Within r²SCAN+rVV10 on r²SCAN geometries, an extra Co atom in amorphous Si3N4 (mean over cells' lowest sites) (remark: not checked against measurements; a learned potential made the glass; the guest binds to a flaw of the glass in some cells; charge or spin leaves the guest in some cells; an electronic state is unsure; inside a band) is found to have a transition level above valence band (+3/+2) of -0.70 eV.